DFT results

TiNbRh5Cu2Al5 in P4mm, No. 99; r²SCAN (remark: doubtful: it includes the strain energy of another functional's geometry); energy of mixing from Ti2Rh5Cu2Al5 and Nb2Rh5Cu2Al5 in the P4mm structure 6.117 meV/atom